Simulation summary

Calculations on a neutral Bi vacancy (site 2 of 2) in Cs3RbAg2Bi2 (space group Pm) (32-atom cell, from the pure elements) with r2SCAN+D3(BJ) yield a formation energy of 2.74 eV.

Calculations on a neutral Pb-on-Se antisite (Pb_Se) (next to 2 Pb and 4 Sn) in PbSn4Se5 (lead tin selenide) (space group #12) (pure-element reservoirs, 30-atom supercell) with r2SCAN+SOC (remark: doubtful: it includes the strain energy of another functional's geometry) yield a formation energy of 2.04 eV.

Calculations on a neutral Se vacancy defect (Vac_Se) (next to 1 Mo and 2 Ta) in a sheet of TaMoSe4 (tantalum molybdenum selenide) (pure-element reservoirs, 36-atom supercell) with MS0 (remark: doubtful: it includes the strain energy of another functional's geometry) yield a formation energy of 2.52 eV.

Calculations on a neutral In vacancy defect (Vac_In) in intermetallic Ni3InSn2 (space group #191) (pure-element reservoirs, 36-atom supercell) with r²SCAN yield a formation energy of 2.42 eV.

Calculations on a neutral Te vacancy defect (Vac_Te) (site 4 of 4) in ordered Mg0.125Cd0.875Te (space group #42) (pure-element reservoirs, 32-atom supercell) with PET-OMat-S (machine-learned potential) yield a formation energy of 2.69 eV.

With HSE, we obtain for a neutral Al-on-Pt antisite (Al_Pt) in intermetallic BaPtAl6 (space group #123) (pure-element reservoirs, 32-atom supercell) (remark: doubtful: it includes the strain energy of another functional's geometry) a formation energy of 3.20 eV.

With AM05, we obtain for a neutral Co interstitial in Ba3Co4Ge4 (space group I-43m) (33-atom cell, from the pure elements) (remark: doubtful: it includes the strain energy of another functional's geometry) a formation energy of 2.14 eV.

Calculations on a neutral Pd vacancy defect (Vac_Pd) in intermetallic Hf2MoPd (space group #225) (pure-element reservoirs, 32-atom supercell) with PET-MAD-S 1.6 (machine-learned potential) yield a formation energy of 3.02 eV.

Calculations on a neutral Ga vacancy defect (Vac_Ga) (site 2 of 4) in Ga4Al3As7 (gallium aluminum arsenide) (space group #44) (pure-element reservoirs, 28-atom supercell) with PET-OMat-S (machine-learned potential) yield a formation energy of 3.20 eV.

Calculations on a neutral O vacancy defect (Vac_O) in Ba2CdTeO6 (space group #148) (pure-element reservoirs, 30-atom supercell) with GAM (remark: doubtful: it includes the strain energy of another functional's geometry) yield a formation energy of 2.88 eV.

Calculations on a neutral Ga vacancy in Sc4RuCu2Ga (space group R-3m) (32-atom cell, from the pure elements) with DFT-LDA (remark: doubtful: it includes the strain energy of another functional's geometry) yield a formation energy of 2.44 eV.

Calculations on neutral H in an interstitial position (H_i) in intermetallic SrGa6 (space group #123) (28-atom host supercell, Sr-rich regime) with r2SCAN+SOC yield a formation energy of 1.68 eV.

With PET-OMAD-S (machine-learned potential), we obtain for a neutral Zr vacancy (site 1 of 2) in ScZr4Se8 (space group R-3m) (26-atom cell, from the pure elements) a formation energy of 2.68 eV.

With MACE-MPA-0 (machine-learned potential), we obtain for a neutral Pb-on-P antisite (Pb_P) in PbGeP2O8 (space group #15) (pure-element reservoirs, 48-atom supercell) a formation energy of 7.94 eV.

With GGA-PBEsol, we obtain for a neutral Cd vacancy defect (Vac_Cd) in intermetallic ZrCd3 (space group #221) (32-atom host supercell, Cd-rich regime) a formation energy of 1.87 eV.

Calculations on a neutral Ni self-interstitial (Ni_i) in Ba2La2NiTe2O12 (space group #148) (pure-element reservoirs, 38-atom supercell) with r2SCAN+rVV10 (remark: doubtful: it includes the strain energy of another functional's geometry) yield a formation energy of 3.52 eV.

Calculations on a neutral Cd vacancy defect (Vac_Cd) (site 5 of 6) in Cd6HgTe7 (cadmium mercury telluride) (space group #160) (pure-element reservoirs, 42-atom supercell) with GGA-PBEsol yield a formation energy of 2.41 eV.

Calculations on a neutral Al vacancy defect (Vac_Al) (site 1 of 3) in ordered Ga0.5Al0.5Sb (space group #25) (pure-element reservoirs, 24-atom supercell) with rVV10 (remark: doubtful: it includes the strain energy of another functional's geometry) yield a formation energy of 1.74 eV.

Calculations on a neutral In self-interstitial (In_i) in intermetallic MgZr5In6 (space group #2) (pure-element reservoirs, 24-atom supercell) with r2SCAN+SOC (remark: doubtful: it includes the strain energy of another functional's geometry) yield a formation energy of 2.21 eV.

Calculations on a neutral Mg vacancy in MgPb2S2Se (space group I4/mmm) (30-atom cell, from the pure elements) with BEEF-vdW (remark: doubtful: it includes the strain energy of another functional's geometry) yield a formation energy of 3.72 eV.

With HSE, we obtain for a neutral As vacancy defect (Vac_As) in HfNi2As2 (hafnium nickel arsenide) (space group #164) (pure-element reservoirs, 30-atom supercell) (remark: doubtful: it includes the strain energy of another functional's geometry) a formation energy of 3.83 eV.

Calculations on a neutral Y-on-Mg antisite (Y_Mg) (next to 4 Mg and 4 Y) in intermetallic Mg2YAu (space group #216) (pure-element reservoirs, 32-atom supercell) with PET-OMat-S (machine-learned potential) yield a formation energy of 0.91 eV.

With r²SCAN, we obtain for a neutral P vacancy defect (Vac_P) (site 1 of 2) in ordered InP0.5Sb0.5 (space group #1) (pure-element reservoirs, 36-atom supercell) (remark: doubtful) a formation energy of 2.08 eV.

Calculations on a neutral C vacancy defect (Vac_C) (next to 6 Ti) in Ti3WAl2C2 (titanium tungsten aluminum carbide) (space group #156) (pure-element reservoirs, 32-atom supercell) with DFT-LDA (remark: doubtful: it includes the strain energy of another functional's geometry) yield a formation energy of 3.13 eV.